DFT results

formula, symmetry, case, theory, remark, result
amorphous MoO3 with 4.1 OH/nm² (model of the native oxide on Mo), -, "reaction O-H* + Hf(NMe2)4 → O-Hf(NMe2)3* + HNMe2 (Hf(NMe2)4 = tetrakis(dimethylamido)hafnium) at a full inhibitor layer of acetic acid (bound by AcOH + OH* → C2H3O2* + H2O; 4.1 per nm²), less one molecule per cell,, A = 1.46 nm² per cell", optB88-vdW//r2SCAN+rVV10, not checked against measurements; a structure isn't fully relaxed; one patch of a glass that a learned potential made; the reference layer relaxed to a lower form, reaction energy between isolated reactants and isolated products -2.09 eV
cubic Al3 Sc1, Pm-3m, "free-standing 0.71 nm thick (111) film, 3-atomic-layer slab, ordered N adsorption on the top side at a coverage of 3.5 × 10¹⁴ atoms/cm², conduction along [1-21] at 300 K", DFT-r2SCAN, not checked against measurements, Sharvin conductance per unit width 4.43 G₀/nm; area-specific ballistic conductance G_bal/A 0.485 ×10¹⁵ S/m²; conductance per unit cross section relative to bulk in the ballistic limit 0.862; (σ/τ)/(σ/τ)_bulk at equal constant τ 0.358
Mo(110) (clean surface), -, "reaction H2 → H* + H*, A = 1.12 nm² per cell", r2SCAN+rVV10, -, interatomic H–H distance at the TS for a bond that breaks 1.06 Å; lower bound on ν_imag of the transition state 772 cm⁻¹; zero-point energy difference between the transition state and the separated reactants -0.01 eV
cubic N1 Ti1, Fm-3m, "O trapped at a vacancy of Ti, O coordination: 3 Ti + 4 N", DFT-r2SCAN, -, "smallest ħω of the three localized O modes in a rigid host lattice 61 meV; O vibrational energy ħω (middle of three modes, frozen host lattice) 77 meV; ħω_max of the three O modes (fixed host) 77 meV"
zinc-blende InP, -, "Bi_In, charge-neutral", HSE06 (partly with r2SCAN force constants) + T-matrix and Boltzmann transport, "the same calculation in r2SCAN missed its lab check; from a small supercell, whose images affect the defect strongly", critical defect concentration for a 10% drop in κ_L at 300 K 5.4e+17 cm^-3; critical defect concentration for a 50% drop in κ_L at 300 K 1.7e+19 cm^-3
isolated system of one neutral sodium atom and one neutral molybdenum atom, -, "most stable electronic state found, E = 0 for the dissociated atoms", scalar-relativistic r2SCAN, not checked against measurements, energy relative to the separated atoms at R = 1.1 Å 57.71 eV; energy relative to the separated atoms at R = 1.2 Å 38.89 eV; energy relative to the separated atoms at R = 1.3 Å 26.46 eV; energy relative to the separated atoms at R = 1.4 Å 18.26 eV; energy relative to the separated atoms at R = 1.5 Å 12.77 eV; energy relative to the separated atoms at R = 1.6 Å 8.870 eV
dissociative ionization of gaseous InH(NH2) to InH⁺ + NH2 + 2e⁻ by electron impact, -, -, ωB97M-V//ωB97X-D3(BJ), not checked against measurements, thermochemical threshold at 0 K 9.68 eV
AlN(0001) with 75% of the surface Al atoms bearing NH2 and 25% bearing NH3, -, "tricarbonyl(cycloheptatriene)molybdenum adsorbed, A = 1.00 nm² per cell", r2SCAN+rVV10, the polar slab has an unscreened field, closest H···H contact between the adsorbed molecule and the surface 2.16 Å; adsorbate net charge from Bader analysis -0.03 e
isolated system of one neutral iron atom and one neutral lanthanum atom, -, "most stable electronic state found, E = 0 for the dissociated atoms", scalar-relativistic Hartree-Fock, not checked against measurements, energy relative to the separated atoms at R = 1.3 Å 37.50 eV; energy relative to the separated atoms at R = 1.4 Å 25.48 eV; energy relative to the separated atoms at R = 1.5 Å 17.81 eV; energy relative to the separated atoms at R = 1.6 Å 12.72 eV; energy relative to the separated atoms at R = 1.8 Å 7.320 eV; energy relative to the separated atoms at R = 2 Å 4.507 eV
gaseous W(OMe), -, name: methoxotungsten, binary-encounter-Bethe (BEB) theory on Hartree-Fock orbitals with an ωB97M-V threshold, not checked against measurements; Hartree-Fock's electronic state may differ from DFT's; a ground state's spin is unsure, total electron-impact ionization cross section at the peak 9.83 Å²; electron impact energy at maximum σ_ion 69 eV
gas-phase reaction Fe(EtCp)2 → Fe(EtCp) + EtCp, -, -, ωB97M(2)//PBE0-D3(BJ), not checked against measurements; far from the other functionals; a ground state's spin is unsure, ΔH_diss(298 K) of the bond 624.3 kJ/mol
second intermediate in the aqueous cleavage of the Si-O bond of Si(OSiH3)2(NH2)-OSiH3 (a cluster model of silicon oxynitride) by HF2⁻, -, "3 further explicit waters, etchant at 1 mol/L, associative path; at this point: adduct", ωB97M-V/SMD//B3LYP-D4, -, Si–O(leaving group) Wiberg bond index 0.52; intrinsic atomic orbital (IAO) charge on the Si center 1.86 e; partial charge on the leaving oxygen from intrinsic atomic orbital analysis -1.01 e
H interstitial in amorphous In-Ga-Zn-O (In:Ga:Zn = 2:1:3), -, -, DFT-HSE06, a learned potential made the glass; not checked against measurements; the RPA puts such levels lower in energy, "σ[ε(+1/-1)] across samples (lowest-energy site for each q, only the hydride for q = -1) 0.11 eV"
amorphous In-Ga-Zn-O (In:Ga:Zn = 3:1:2), -, "Zn atom (bonded to 5 O; 3.46 Å from the defect) at an O vacancy holding two H (charge +2; as one H on metal and a hydroxyl; the missing O was bonded to 2 In and 1 Ga; nearest metals In at 2.1 Å, In at 2.4 Å, Ga at 2.4 Å, Ga at 3.2 Å and Zn at 3.5 Å)", DFT-r2SCAN, such values missed their lab check; a learned potential made the glass, C_Q(⁶⁷Zn) 21.9 MHz; quadrupolar asymmetry parameter η_Q 0.83
V_O defect in the interface region of a-Al2O3 on a-SiO2, -, "3-coordinated site (all Al) in amorphous Al2O3, 4.1 Å away from interface 2", DFT-HSE06, one site in one model; includes a wider rearrangement of the stack; not converged with the cell's size; an unsure charge correction; a lower structure may be missing; this method missed its lab check; includes rebonding, "total mass-weighted displacement, +2/0 23.1 amu^½ Å"
amorphous In-Ga-Zn oxide (In:Ga:Zn = 4:1:1), -, "O atom (bonded to 3 In; to 3 In and 1 Zn without the defect; 2.68 Å from the defect) at an O vacancy holding two H (charge 0; as two H on metals; the missing O was bonded to 3 In and 1 Zn; nearest metals In at 2.1 Å, In at 2.1 Å, In at 2.1 Å, In at 3.3 Å and In at 3.8 Å)", DFT-r2SCAN, such values missed their lab check; a learned potential made the glass; includes a lasting rearrangement of the glass, ¹⁷O quadrupolar coupling constant C_Q 5.65 MHz; quadrupolar asymmetry parameter η_Q 0.12
an isolated pair of neutral Ge and Rh atoms, -, "lowest electronic state found, head-on collision, by centre-of-mass energy", scalar-relativistic MP2, "not checked against measurements; far from CCSD(T), as second order isn't enough", r_min at 1 eV 1.648 Å; r_min at 3 eV 1.599 Å; r_min at 10 eV 1.485 Å
cubic GaP, -, "P_Ga, charge +2, atom: P with 4 P at 2.24 Å, part of the defect", PBEsol ΔSCF on r2SCAN geometries, "such values missed their lab check, which had only other elements; less sure, as charge may have moved towards the hole", P 2p core-level binding energy shift from the defect-free crystal 3.25 eV
alpha-quartz SiO2, P3221, "Ge on Si's site next to P on Si's site, charge +1, C1 symmetry, atom: the defect's P, with 4 O as neighbours", PBEsol at r2SCAN's lattice, -, highest single-atom vibrational wavenumber with all other atoms frozen 758 cm⁻¹
"a rearranged form of amorphous Al2O3 with OH, after adsorbing 1.8 HCl per nm²", -, 1.11 nm² cell, r2SCAN+rVV10, "a rebuilt layer, which a real surface needn't reach; from a provisional projection; one patch of a glass that a learned potential made", "⟨ICOHP⟩ of Cl–Al bonds, added Cl bound to 1 Al -6.79 eV; mean ICOBI per Cl–Al bond, added Cl with 1 Al neighbours 0.76"
t-phase ZrO2 (space group P42/nmc) with 6.25 cation% Gd and 6.25 cation% Ta, -, "zero pressure, one Zr28Gd2Ta2O64 SQS", DFT-r2SCAN, the same calculation in r2SCAN+rVV10 missed its lab check, "tr(ε^S)/3 (static, relative) 58.1; lowest principal static dielectric constant at constant strain 20.5; median principal value of the static relative permittivity tensor, constant strain 70.7; largest principal static relative permittivity ε^S 83.0"
rutile TiO2–ZrO2 with (100) superlattice ordering, -, "layers 5 and 1 cation planes thick, unstressed P2 cell, in the ideal rutile frame", DFT-PBEsol, "the same calculation in r2SCAN+rVV10 missed its lab check; the rutile cell can't hold a distortion that may lower it; functionals disagree on how polar it is; the cell is polar, so this may be a frozen ferroelectric's response; undoped rutile TiO2 comes out much too soft", a-axis soft-mode frequency 140 cm⁻¹; soft phonon frequency for polarization along b 140 cm⁻¹; wavenumber of the soft transverse optical phonon polarised along c 107 cm⁻¹; ratio of the soft-mode dielectric strength to the ionic permittivity along a 0.23; relative weight of the soft mode in the phonon part of the permittivity (E ∥ b) 0.39; relative weight of the soft mode in the phonon part of the permittivity (E ∥ c) 0.13
holes self-trapped as a peroxide in the +2 charge state in amorphous gallium zinc oxide (Ga:Zn atomic ratio 1:2), -, "localized within a few Å of a VBM O site, initial d(O–Zn) = 1.89, 1.94, 1.96, 1.97 Å", DFT-HSE06, "a learned potential made the glass; not checked against measurements, and a related check on crystals missed; one site in one model", (+2/0) thermodynamic transition level below the conduction band edge 2.46 eV; (+2/0) thermodynamic transition level above the valence band edge 0.31 eV
CCHCHCHCHC surface species on a Mo5Si3(110) slab with silicon termination, -, -, RPBE//rev-vdW-DF2, the same calculation in rev-vdW-DF2 missed its lab check, formation energy relative to CH4(g) and H2(g) 8.59 eV